Calculated properties

yttrium scandium indium nitride (YScInN<sub>3</sub>) [C2/m, #12], ordered, space group C2/m, 57% unlike pairs; PET-OMAD-S (machine-learned potential); formation energy -1.2 eV per atom
Sr2HfZrO6 [P4/mmm]; MACE-MPA-0 (machine-learned potential); formation energy -3.4 eV per atom
Mg<sub>3</sub>HgSe<sub>2</sub>Te<sub>2</sub> [Pmmm, #47]; DFT-PBEsol; formation energy -0.7 eV per atom
TaVMoO8 [Cm]; r2SCAN+rVV10 (remark: doubtful: it includes the strain energy of another functional's geometry); formation energy -2.5 eV per atom